At the HSE level, interstitial H in zinc-blende InP in F-43m (charge 0, spin 1/2, about C3v symmetry, nucleus: In with 4 P at 2.54 to 2.57 Å and 1 H at 2.77 Å, 4.22 Å from the atom with the most spin, mean of 3 alike) (remark: this charge is never the stable one; the isotropic part lacks core polarization) shows an A(¹¹⁵In) principal value (smallest in magnitude) of 188 MHz, an A(¹¹⁵In) principal value (second largest in magnitude) of 188 MHz and a largest-magnitude principal value of the ¹¹⁵In hyperfine tensor of 205 MHz.
According to GGA-PBEsol, the band of the C-O stretch of O bonded to C and Ru (the lower in wavenumber of 2 such; one mode per cell) at the reacting site before the step W(CO)5* → W(CO)4* + CO* (earlier: W(CO)6 dissociates at its bond to CO) on bare Ru(0001) surface (1.0 nm² per periodic cell) (remark: not checked against measurements) has an IR intensity per cell with the field normal to the surface of 1.7 km/mol.
At the HSE06 ΔSCF on r2SCAN+rVV10 geometries level, a surface Zn atom (bonded to 3 O, and to N of the adsorbate; 1.2 Å below the adsorbate-free surface's top heavy atom) beside the adsorbed product of the step O-H* + SnMe(NMe2)3 → O-SnMe(NMe2)2* + HNMe2 on hydroxylated wurtzite ZnO(0001), with 5.6 bridging OH per nm² (coverage 0.92 per nm²) (remark: its lab check passed, but had no case like this; the slab has an unscreened polarization field; the slab's own field lowers the top's lines by roughly 0.2 eV against the substrate's; its calibration, in a metal, may not carry over; the product may have lower forms) shows a Zn 2p3/2 binding energy (referenced to the vacuum level of the adsorbate-free surface, calibrated to one measured line) of 1024.19 eV.
At the r²SCAN level, a silver interstitial defect in wurtzite beryllium monoxide (remark: the guest may have taken a host atom's site; may be far off, from a poor partition) shows a silver Bader net charge at a total defect charge of 0 of 0.09 e and a silver Bader net charge at a total defect charge of -1 of -0.34 e.
According to HSE06-D3(BJ)//r2SCAN+rVV10, the etch step *InF + HF(g) → *InF-F + H (on 1 O) (HF splitting its H-F bond; once the site has reacted with 1 HF) on bare C-type (bixbyite) In2O3(111) (A_cell = 1.78 nm²) has a calculated Eg of the thin slab before reaction, surface states included of 2.36 eV, a position of the slab's highest filled level prior to reaction, with the vacuum level set to zero of -7.10 eV, a lowest unoccupied level of the slab relative to the vacuum level before reaction of -4.73 eV and a calculated post-reaction thin-slab bandgap (products adsorbed, surface states included) of 2.40 eV.
At the r²SCAN level, the fluorine-beryllium pair (F_i–Be_Ga) in gallium mononitride (GaN) (charge -1, Cs symmetry, local vibrational mode: the highest of 7, shared by the defect's Be and F) shows a change in harmonic vibrational frequency upon ¹⁵N labeling of one ¹⁴N located 2.07 Å from the F of the defect of -1.7 1/cm.
According to transition-state theory with Eckart tunneling on PW6B95-D3(BJ)//ωB97X-D3(BJ), the gas-phase insertion SiH(N(CH3)2)3 + GeH2 → CH3N(CH3)Si(GeH3)(N(CH3)2)N(CH3)CH3 (remark: the same calculation in ωB97M-V missed its lab check on rates; overstated, as the saddle lies below the reactants; may be far slower at low pressure) has a base-10 logarithm of the limiting high-pressure rate constant k∞ in cm³ molecule⁻¹ s⁻¹ at 100 °C of -9.6, a base-10 logarithm of the limiting high-pressure rate constant k∞ in cm³ molecule⁻¹ s⁻¹ at 200 °C of -10.1, a base-10 logarithm of the limiting high-pressure rate constant k∞ in cm³ molecule⁻¹ s⁻¹ at 300 °C of -10.8 and a base-10 logarithm of the limiting high-pressure rate constant k∞ in cm³ molecule⁻¹ s⁻¹ at 400 °C of -11.3.
According to r2SCAN ΔSCF on r2SCAN+rVV10 geometries, a Cl atom (bonded to 3 Ta of the surface; one of 4 alike) of reacted MoCl5 (split into Mo (on Ta) and 5 × Cl (on Ta)) on pristine Ta(110) (adsorbed at a surface density of 0.81 × 10¹⁴ per cm²) (remark: its lab check passed, but had no case like this; other products may be lower) has a Cl 2p3/2 binding energy (referenced to the Fermi level, calibrated to one measured line) of 199.59 eV.
According to r2SCAN molecular dynamics, the recoil ejection of GeCl from the surface of Cl-Ge(100)(2×1) with one Ge-Cl bond on each dimer atom (off-normal kick of 50° (from the outward normal, random open azimuth) applied to GeCl as a unit, 10.4 eV, 3 surface Ge-Ge bonds, Ge depth 2.03 Å below the highest atom, 1.28 nm² cell, T = 0 K, single run) has a magnetic moment enclosed by the atom-centred spheres of the GeCl at a simulation time of 19.91 fs of 0.00 Bohr magnetons, a magnetic moment enclosed by the atom-centred spheres of the GeCl at a simulation time of 40.08 fs of 0.22 Bohr magnetons, a magnetic moment enclosed by the atom-centred spheres of the GeCl at a simulation time of 61.48 fs of 0.16 Bohr magnetons, a magnetic moment enclosed by the atom-centred spheres of the GeCl at a simulation time of 84.84 fs of 0.10 Bohr magnetons, a magnetic moment enclosed by the atom-centred spheres of the GeCl at a simulation time of 106.15 fs of 0.01 Bohr magnetons and a magnetic moment enclosed by the atom-centred spheres of the GeCl at a simulation time of 126.77 fs of 0.00 Bohr magnetons.
At the PW6B95-D3(BJ)//ωB97X-D3(BJ) level, the product complex of the gas-phase protolysis Nb(CH3O)5 + HI → Nb(CH3O)4I + CH3OH (singlet) (remark: not checked against measurements) shows an enthalpy relative to the separated reactants at 298 K of -98.7 kJ/mol.
According to r²SCAN, BAs (F-43m) with O on 3.12% of the As sites (1.1×10²¹ cm⁻³) (periodic array of neutral dopants, at the undoped r2SCAN lattice, site symmetry mm2, no spin-orbit coupling) (remark: not checked against measurements; another form is close in energy, and other methods may prefer it; one dopant per cell can't show mixed charge states) has a ratio of free-carrier concentration in the host bands to dopant concentration of 0.00.
At the optB86b-vdW on r2SCAN geometries level, a palladium interstitial defect in zirconium(IV) carbide (ZrC) in Fm-3m (remark: not checked against measurements; it pushes an atom of C off its site) shows an E_sol(Pd) vs. bulk Pd of 5.91 eV.
According to DD-PBE0, Cl occupying the oxygen site in a-InGaZnO4 (fourfold-coordinated O site, originally 1.90 Å from Ga, 2.13 Å from Zn, 2.18 and 2.25 Å from two In) (remark: a learned potential made the glass; not checked against measurements; one site in one model; includes a lasting rearrangement of the glass) has a Fermi level, counted upwards from the conduction band minimum, at which the ion takes two electrons and parts into a neutral O vacancy and a distant ion (charge +1) of 0.31 eV.
At the HSE06-D3//r2SCAN+rVV10 level, hexafluoroacetylacetone (enol) adsorbed on α-cristobalite SiO2(101) with 4.9 F per nm² (coverage 0.61 per nm², intact) (remark: not checked against measurements) shows an electronic adsorption energy ΔE_ads, exothermic negative of -0.45 eV.
At the r2SCAN+rVV10 level, a freestanding ZrO2 membrane with (211) faces and 5 cation layers, derived from the antipolar orthorhombic Pbca polymorph (4 oxygen per 91 Å² of each face exchanged for 2 fluorine apiece, indices for lattice parameters 10.1, 5.3 and 5.1 Å) (remark: not checked against measurements) shows an effective coordination number (ECoN) of cation layer 1, counted from the surface (average of the two surfaces) of 6.3, an effective coordination number (ECoN) of cation layer 2, counted from the surface (average of the two surfaces) of 6.8 and an effective coordination number (ECoN) of cation layer 3, counted from the surface (average of the two surfaces) of 6.8.
According to PBEsol with a finer k-mesh on r2SCAN+rVV10 geometries, (0001)-oriented wurtzite-type AlN between Ru(0001) electrodes at zero bias (8 cation planes thick, hcp Ru strained to fit the film, abrupt single-domain model, with 1/3 N removed for each outermost cation at its top interface) (remark: not checked against measurements) has a Eup − E_down per unit area of 0.33 J m⁻².
At the RPBE on r2SCAN geometries level, a substitutional iridium impurity at the ruthenium site in ruthenium monosilicide (RuSi) in Pm-3m (remark: not checked against measurements) shows a defect formation energy of dissolved Ir, chemical potentials fixed by bulk Ir and bulk Ru of 0.47 eV.
At the HSE level, Mg on Al's site next to interstitial H in wurtzite AlN in P63mc (charge +1, spin 1/2, about Cs symmetry, nucleus: Al with 4 N at 1.89 Å, 2.9 Å from the atom with the most spin) (remark: rough, as it's sensitive to the k-mesh; the isotropic part lacks core polarization) shows an isotropic ²⁷Al HFCC of 7.93 MHz and a ²⁷Al anisotropic hyperfine constant b (A∥ = a + 2b) of 0.44 MHz.
At the RPBE//rev-vdW-DF2 level, CHCCCHCHO adsorbed on Rh(100) (remark: the same calculation in rev-vdW-DF2 missed its lab check) shows a formation energy relative to CH4(g), H2O(g) and H2(g) of 7.32 eV.
According to PBEsol on r2SCAN geometries, chromium diffusion via vacancies in ditantalum carbide (Ta2C) in P-3m1 (on the Ta sublattice, in a pair with one Ta vacancy) has a m_Cr, lowest-energy state of 1.25 Bohr magnetons.
At the r²SCAN level, an O atom (bonded to 3 Ga; 3.10 Å from the defect) at interstitial H (charge -1; as a hydroxyl; nearest metals Ga at 2.5 Å, Ga at 2.5 Å, Ga at 2.8 Å, Ga at 2.9 Å and Ga at 3.1 Å) in Ga2O3 (amorphous) (remark: such values missed their lab check; a learned potential made the glass; metals trap two of the electrons) shows a nuclear quadrupole coupling constant C_Q of ¹⁷O of 5.91 MHz and an EFG asymmetry parameter η of 0.71.
According to transition-state theory on rev-vdW-DF2//r2SCAN+rVV10, the ligand transfer F* + Zn(CH3)2 → CH3* + ZnF(CH3), which hands CH3 to a top Al atom (originally bonded to 2 O and 2 F) on F-terminated α-Al2O3(0001) (10.2 F/nm²) (1.37 nm² slab cell) (remark: r2SCAN+rVV10 missed its lab check on barriers; the products lie above the transition state; the starting site has a lower form) has a base-10 logarithm of the forward rate per unoccupied site in s⁻¹, from the gas at 1 Torr, 150 °C of 3.9, a base-10 logarithm of the forward rate per unoccupied site in s⁻¹, from the gas at 1 Torr, 250 °C of 3.3, a base-10 logarithm of the forward rate per unoccupied site in s⁻¹, from the gas at 1 Torr, 350 °C of 3.0, a log10 of the rate coefficient in s⁻¹ for crossing the activation barrier from the adsorbed state, 150 °C of 10.6, a log10 of the rate coefficient in s⁻¹ for crossing the activation barrier from the adsorbed state, 250 °C of 10.9 and a log10 of the rate coefficient in s⁻¹ for crossing the activation barrier from the adsorbed state, 350 °C of 11.0.
At the LAK on r2SCAN geometries level, a Ga atom (bonded to 4 O; 3.97 Å from the defect) at an O vacancy holding one H (charge -1; as H on metal; the missing O was bonded to 3 Ga; nearest metals Ga at 1.5 Å, Ga at 1.9 Å, Ga at 2.0 Å, Zn at 2.5 Å and Zn at 3.4 Å) in amorphous ternary oxide containing gallium and zinc in a mole ratio of 1 to 2 (remark: such values missed their lab check; a learned potential made the glass; it may ionize in a larger cell; metals trap two of the electrons, and in HSE06 such forms are almost never as stable as charge +1) shows a ⁷¹Ga quadrupolar coupling constant C_Q of 23.7 MHz.
At the r2SCAN+rVV10 level, a C atom (bonded to H, 2 C and Ru; C-C 1.44 to 1.47 Å, C-Ru 2.24 Å) of intact adsorbed (benzene)(1,3-cyclohexadiene)ruthenium on pristine W(110) (adsorbed at a surface density of 0.88 × 10¹⁴ per cm²) (remark: partly dissociated, with a bond stretched by over 18%) shows an internuclear distance of the carbon-hydrogen bond of 1.09 Å and a z − z(top heavy atom of the adsorbate-free surface) of 2.8 Å.
At the ωB97X-D3(BJ) level, the TS of the protolysis BBr2F(g) + HF(g) → BBrF2(g) + HBr(g) (S = 0 pathway) shows an imaginary frequency magnitude of 914 1/cm and a net Hirshfeld charge on the first reactant moiety of -0.10 e.
At the BEEF-vdW on rev-vdW-DF2 geometries level, an ordered monolayer of the thiol C12H26S (R-SH → RS* + H*, R = dodecyl, H* on a surface anion) on pristine RuO2(110) (grafting density 2.55 molecules/nm², 1 per simulation cell) (remark: not checked against measurements; r2SCAN+rVV10's magnetism here may be an artefact) shows a Φ_bare of 5.78 eV.
At the HSE06-D3(BJ)//r2SCAN+rVV10 level, the reaction SiH2Cl* → SiH2* + Cl* (decomposition of an adsorbed fragment; the group's Cl moves to a surface Si atom that is three or more bonds from its site, and its Si atom bonds to a surface Si atom that is two bonds from its site) at the two atoms of one dimer (Si-SiH2Cl and Si-Cl) on otherwise clean silicon(001)-2×1, strained by −3.0% in-plane (in-plane supercell area 2.22 nm²) (remark: not checked against measurements; a state with two lone dangling bonds may have a lower, spin-polarized form; the reference surface relaxed to a lower form) shows a ΔE_rxn of -0.45 eV.
According to RPBE, H solute at the fcc Al Σ3 (112)[1-10] STGB (solute coverage 1.28 atoms/nm²) (remark: the same calculation in r2SCAN missed its lab check) has a segregation energy at the most favorable segregation site, referenced to the lowest-energy bulk Al site (negative means segregation is favorable) of -0.26 eV.
At the r²SCAN level, an O atom (bonded to 2 In and 2 Zn; to 3 In without the defect; 3.12 Å from the defect) at an O vacancy (charge +2; the missing O was bonded to 2 In and 1 Zn; nearest metals In at 2.4 Å, Zn at 2.6 Å, In at 2.8 Å, In at 3.0 Å and In at 3.1 Å) in amorphous In-Zn oxide (In:Zn = 2:1) (remark: such values missed their lab check; a learned potential made the glass) shows a nuclear quadrupole coupling constant C_Q of ¹⁷O of 2.40 MHz and an EFG asymmetry parameter η of 0.43.
At the binary-encounter-Bethe (BEB) theory on G0W0 levels//ωB97X-D3(BJ) level, gaseous APTES (name: (3-aminopropyl)triethoxysilane) (remark: not checked against measurements) shows an electron-impact TICS at 10 eV of 0.120 Å², an electron-impact TICS at 12 eV of 0.892 Å², an electron-impact TICS at 15 eV of 4.15 Å², an electron-impact TICS at 20 eV of 12.0 Å², an electron-impact TICS at 30 eV of 24.1 Å² and an electron-impact TICS at 50 eV of 34.5 Å².
At the HSE level, a gold interstitial defect in 3R-indium(II) selenide (remark: a lower state may be missing; a charge may not be stable; this method missed its lab check) shows a lowest thermodynamically stable charge state of -1 e.
At the PBEsol on r2SCAN+rVV10 geometries level, a wurtzite Al0.67Sc0.33N(0001) thin-film capacitor with its top and bottom Mo(110) electrodes shorted together (8 cation planes thick, ordered alloy with zigzag chains of the rarer cation, bcc Mo strained to fit the film, single domain, with Y in place of all the outermost cations at its top interface, polarized toward the top interface) (remark: not checked against measurements; an interface reacted) shows a through-thickness electric field in the film (positive along P, negative against it) of 3.3 MV/cm.